First-principles data

| Compound | System | Theory | Electron affinity [eV] | experimental value |
|---|---|---|---|---|
| (110) zincblende gallium(III) phosphide surface | 5.8-Å-thick slab | r²SCAN | 4.95 | electron affinity = 3.45 eV (single crystal, (110) face, cleaved surface, approximate preliminary value, photoemission) |